| crystal | system | method | remark | Ga 2p binding energy relative to the average for gallium in the defect-free film [eV] |
|---|---|---|---|---|
| InGaZnO₄ in a low-density amorphous state at 5.24 g/cm³ | Ga atom (neighbours O at 1.80, 1.86 and 1.88 Å; H at 1.65 Å; nearest metal Zn at 2.99 Å; 1.65 Å from the defect) at an O vacancy holding one H (charge +1; as H on metal; the missing O was bonded to 2 Ga and 1 Zn; nearest metals Ga at 1.7 Å, Ga at 1.8 Å, Zn at 3.4 Å, Ga at 3.9 Å and In at 3.9 Å) | LAK ΔSCF on r2SCAN geometries | not checked against measurements; a learned potential made the glass; without the cell's charged background, about 0.2 eV higher per unit of positive charge | 0.18 |